Calculated properties

amorphous In-Ga-Zn-O (In:Ga:Zn = 1:4:1), Ga atom (bonded to 5 O; to 6 O without the defect; 2.34 Å from the defect) at an O vacancy (charge +2; the missing O was bonded to 3 Ga; nearest metals Ga at 1.6 Å, Ga at 2.3 Å, Ga at 3.0 Å, Ga at 3.2 Å and Ga at 3.3 Å) by HSE06 on r2SCAN geometries (remark: such values missed their lab check; a learned potential made the glass; includes a lasting rearrangement of the glass) => ⁷¹Ga QCC (C_Q) 7.2 MHz
a-In-Ga-O (cation ratio In:Ga = 1:2), O atom (bonded to 2 In and 2 Ga; to 1 In and 2 Ga without the defect; 3.33 Å from the defect) at an O vacancy holding two H (charge +2; as one H on metal and a hydroxyl; the missing O was bonded to 2 In and 1 Ga; nearest metals Ga at 1.9 Å, In at 2.3 Å, In at 2.4 Å, In at 3.4 Å and Ga at 3.5 Å) by DFT (r2SCAN) (remark: not checked against measurements; a learned potential made the glass; includes a lasting rearrangement of the glass; without the cell's charged background, about 0.2 eV higher per unit of positive charge; with the core hole its sign may differ) => O 1s BE shift (initial state only) vs. mean O BE of the defect-free film 0.72 eV, change in the atom's initial-state O 1s binding energy on introducing the defect 0.28 eV
aqueous cleavage of the Ge-O bond of Ge(GeH3)3-OH (a cluster model of germanium) by acid hydrolysis with H3O⁺, 3 further explicit waters, etchant at 1 mol/L, associative path by PBE0-D3(BJ)/SMD//B3LYP-D4 (remark: this method missed its lab check; the change with temperature is unreliable; the vibrations don't confirm a saddle) => base-10 logarithm of the per-bond Eyring rate in s⁻¹ at 80 °C and an etchant concentration of 1 mol L⁻¹ 6.5, base-10 logarithm of the per-bond Eyring rate in s⁻¹ at 160 °C and an etchant concentration of 1 mol L⁻¹ 5.9
Hf₂Si₂O₅N₂ (amorphous), reaction Si-O + H2 → Si-H + H-O of one molecule with one Si-O bond, at one 1.61 Å bond picked for a low transition state, with the attacked Si bonded to 3 O and 1 N, and the leaving O to 1 Si and 1 Hf at an angle of 97° to the bond by r2SCAN on r2SCAN+rVV10 geometries (remark: barely checked against measurements; a learned potential made the glass; other bonds change too; probably about 0.2 eV too low, to judge by coupled cluster on molecules; the search is unsure in glasses with a metal; the attacked bond doesn't fully break; a higher saddle may lie on the way) => transition-state energy relative to the gas-phase molecule and pristine glass 1.43 eV
MgCp2 adsorbed on fluorinated wurtzite ZnO(10-10), with 11.9 F per nm², coverage 0.75 per nm², reacted: split into MgC5H5 (on F and O) and C5H5 (on Zn), 5 Mg-C bonds opened by HSE06-D3//r2SCAN+rVV10 (remark: not checked against measurements; the surface is metastable, as it has a lower form; other products may be lower) => reactive adsorption energy from the gas (negative if exothermic) -2.43 eV
AlN, titanium–lithium defect pair (TiAl–LiAl), charge 0, spin 1/2, about Cs symmetry, nucleus: Ti with 4 N at 1.84 to 1.93 Å, part of the defect, 4.97 Å from the atom with the most spin by DD-PBE0 on HSE06 geometries => atomic spin population (Voronoi partitioning) 0.002 electrons
Ba-doped polar orthorhombic ZrO₂ (Pca2₁) with Ba on 6.25% of cation sites and charge-compensating vacancies on 3.12% of O sites, (111) film at 0% biaxial strain, one quasi-random Zr30Ba2O62 cell, lowest unconstrained path found for polarization reversal in 32 formula units by HSE06 on r2SCAN+rVV10 geometries (remark: not checked against measurements) => polarisation switching barrier 32.6 meV per formula unit
near-interface In_P in the Al₂O₃/In-terminated InP(001) system, 7.8 Å into the InP from interface 2, the lower cation-terminated (001) face of InP against Al2O3, at a site bonded to 4 In by hybrid DFT (HSE06) (remark: one site in one model; one charge is only metastable; this method missed its lab check) => thermodynamic charge-state transition energy (-1/-2) from the valence band top of InP 1.36 eV, conduction band minimum of InP minus the (-1/-2) charge transition level -0.04 eV, ε(-1/-2) − E_VBM, a-Al₂O₃ 2.60 eV, E_CBM(a-Al₂O₃) − ε(-1/-2) 2.83 eV
dehydrated amorphous SiO₂ surface exposing strained silicon atoms and bearing 1.4 free OH groups per square nanometer, N atom (bonded to 2 C and Sn; one of 2 alike) of intact adsorbed Sn(NMe2)4, coverage 0.69 per nm² by PBEsol ΔSCF on r2SCAN+rVV10 geometries (remark: not checked against measurements; one small patch, and a learned potential made the glass; the surface is metastable, as it has a lower form) => nitrogen 1s binding energy minus that of nitrogen bonded to 2 carbon atoms and one tin atom in gaseous Sn(NMe2)4 0.91 eV
bare Nb(110), etch step NF3(g) → 3 F (each on 3 Nb) + N (on 3 Nb) (NF3 breaking its N-F bond), 1.23 nm² cell by r2SCAN+rVV10 => ΔZPE of adsorption before reaction -0.01 eV, ZPVE correction to ΔE_rxn (product relative to separated reactants) -0.02 eV
amorphous In-Ga-Zn-O (In:Ga:Zn = 1:1:4), Zn atom (neighbours O at 1.92, 1.93, 1.97 and 1.99 Å; nearest metal Ga at 3.14 Å; 2.4 Å from the defect) at interstitial H (charge +1; as a hydroxyl; nearest metals Zn at 2.4 Å, Ga at 2.4 Å, Zn at 2.6 Å, In at 2.7 Å and Ga at 3.3 Å) by DFT (r2SCAN) (remark: such values missed their lab check; a learned potential made the glass; includes a lasting rearrangement of the glass) => electric quadrupole interaction constant C_Q(⁶⁷Zn) -9.8 MHz, electric field gradient asymmetry parameter 0.24
amorphous HfO2 with 6.7 F per nm², Cl atom (bonded to Ti; Cl-Ti 2.20 Å) of intact adsorbed TiCl4, coverage 0.84 per nm² by HSE06 ΔSCF on r2SCAN+rVV10 geometries (remark: its lab check passed, but had no case like this; one small patch, and a learned potential made the glass; the surface is metastable, as it has a lower form; a bond of the surface opens) => Cl 2p3/2 core ionization energy (relative to the vacuum level of the surface with no adsorbate, calibrated using one experimental peak) 203.74 eV
intermediate in the aqueous cleavage of the Ga-O bond of Ga(OH)2(H2O)-OIn(OH)2(H2O) (a cluster model of an oxide of In, Ga, Zn or Sn, such as IGZO or ITO) by HF with H3O⁺, 3 further explicit waters, etchant at 1 mol/L, its parts already together, a path on which the metal first binds the new group; at this point: with the bond whole and a new group other than water on the metal by B3LYP-D4/C-PCM => r(Ga–O_leaving) 1.885 Å, length of the new Ga-F bond 1.820 Å, ∠(new bond, bond to LG) 109 degrees
rutile TiO₂, hydrogen–magnesium defect pair (Hᵢ–Mg_Ti), charge -1, atom: O with 2 Ti at 1.85 to 1.89 Å and 1 Mg at 2.05 Å, 2.1 Å from the defect by PBEsol ΔSCF on r2SCAN geometries (remark: such values missed their lab check) => O 1s XPS chemical shift relative to the defect-free host -0.18 eV
a-InGaZnO₄ obtained at a quenching rate of 3 K ps⁻¹, O atom (neighbours Ga at 1.88 Å (which has 4 O), Ga at 2.00 Å (5 O), In at 2.18 Å (5 O), In at 2.28 Å (5 O); 2.24 Å from the defect) at an O vacancy (charge 0; the missing O was bonded to 3 In; nearest metals In at 1.7 Å, In at 2.1 Å, In at 2.4 Å, Ga at 2.9 Å and Ga at 3.5 Å), 1 eV broadening, energy scale calibrated to ZnO's measured peak by r2SCAN with half a core hole (remark: such values missed their lab check; a learned potential made the glass) => leading-edge position of the O K-edge XAS at σ_abs = 0.25 Mb 531.66 eV, centroid energy of the O K-edge absorption spectrum between 528 and 548 eV 538.83 eV, position of the 1st of 2 absorption peaks at the O K edge 534.4 eV, absorption peak position E_peak at the O K edge (peak 2 of 2) 538.1 eV
MgZnSe2 [P-4m2], B on Zn's site, an ordered alloy by DD-RSH-CAM (remark: this method missed its lab check) => trap level Et − Ev (−/+) 3.38 eV, trap depth Ec − Et (−/+) 0.37 eV
a-Ga-Zn-O (cation ratio Ga:Zn = 2:1), O atom (bonded to 2 Ga and 2 Zn; 2.81 Å from the defect) at an O vacancy holding one H (charge -1; as H on metal; the missing O was bonded to 2 Ga and 1 Zn; nearest metals Ga at 1.7 Å, Zn at 2.0 Å, Ga at 2.5 Å, Zn at 3.0 Å and Ga at 3.1 Å) by DFT (r2SCAN) (remark: not checked against measurements; a learned potential made the glass; metals trap two of the electrons; without the cell's charged background, about 0.2 eV higher per unit of positive charge; with the core hole its sign may differ) => O 1s BE shift (initial state only) vs. mean O BE of the defect-free film -0.03 eV, change in the atom's initial-state O 1s binding energy on introducing the defect -0.01 eV
beta-Ga₂O₃, zirconium–zinc defect pair (ZrGa–ZnGa), charge +1, spin 1/2, on the Ga site with 4 O at a mean 1.84 Å and the Ga site with 6 O at a mean 2.00 Å, about C1 symmetry, nucleus: Zr with 6 O at 1.97 to 2.21 Å, part of the defect, 4.67 Å from the atom with the most spin by hybrid DFT (HSE06) (remark: the isotropic part lacks core polarization) => anisotropic component (A∥ − A_iso)/2 of the ⁹¹Zr hyperfine tensor -0.11 MHz
diamond (C), oxygen–magnesium defect pair (OC–MgC), charge -1, spin 1/2, about Cs symmetry, nucleus: Mg with 1 O at 1.75 Å and 10 C at 1.84 to 2.56 Å, part of the defect, 2.55 Å from the atom with the most spin by DD-PBE0 on HSE06 geometries => ²⁵Mg NQCC 15.6 MHz, atomic spin population (Voronoi partitioning) 0.008 electrons
near-interfacial N_i defect in a SiO₂/Si₃N₄ stack, 5.9 Å into the amorphous Si3N4 from interface 1, bonded to 3 Si at charge +1, bonded to 3 Si at charge -1 by hybrid DFT (HSE06) (remark: one site in one model; shallow levels aren't counted; the defect moves or rebonds away from this site) => stable charge state at the a-Si₃N₄ VBM 1 e, stable charge state with the Fermi level at the conduction band minimum of a-Si₃N₄ -1 e
ZnSe, vacancy on the zinc sublattice (VZn), in its lowest form at each charge by hybrid DFT (HSE06) (remark: it may have changed its form; a charge isn't stable at this strain; not checked against measurements) => defect level (0/-1) above Ev with -2% biaxial strain in the (001) plane, in the energetically preferred orientation 0.669 eV
Rh substituting for one Ru atom 3.9 Å beneath the stepped Ru(101̄5) surface by rev-vdW-DF2 => z(Rh) − z(top atoms of clean surface) -3.88 Å, Rh displacement from the ideal lattice site 0.00 Å, Rh–Ru nearest-neighbour distance 2.65 Å, net Bader charge of Rh -0.20 e, max. host atom displacement 0.02 Å
BN [F4̄3m], hydrogen–vacancy defect pair (Hᵢ–V_B), charge +1, spin 3/2, about C3v symmetry, nucleus: N with 4 B at 1.56 to 1.57 Å, 2.41 Å from the atom with the most spin, mean of 6 alike by hybrid DFT (HSE06) (remark: a state with opposed spins is lower; not HSE06's ground state) => smallest-magnitude principal value of the ¹⁴N hyperfine tensor 1.27 MHz, ¹⁴N principal hyperfine coupling constant (middle by magnitude) 1.30 MHz, ¹⁴N HFC tensor principal value of greatest magnitude 4.80 MHz, core-polarization correction to the ¹⁴N Fermi-contact hyperfine coupling -1.09 MHz
transition state of the gas-phase oxidative addition NbCp(CO)3 + SiH2Cl2 → NbH(SiHCl2)Cp(CO)3, singlet path, step 2 of 2 by ωB97X-D3(BJ) => scissile Si–H bond distance 1.84 Å, bond order (Mayer) of the Si–H bond broken on going from reactants to products 0.28, r_Nb–Si (bond formed during the reaction) 2.57 Å, Mayer bond order of the new Nb–Si bond made by the reaction 0.78, r_Nb–H (bond formed during the reaction) 1.81 Å, Mayer bond order of the new Nb–H bond made by the reaction 0.50